| formula | case | method | remark | mixing enthalpy ΔH$_{mix}$ with respect to Hf$_{3}$ZrSe$_{8}$ and ZrSn$_{3}$Se$_{8}$ in the same 2D structure [meV per atom] |
|---|---|---|---|---|
| Hf2ZrSnSe8 | sheet | hybrid DFT (HSE06) | doubtful: it includes the strain energy of another functional's geometry | 25.85 |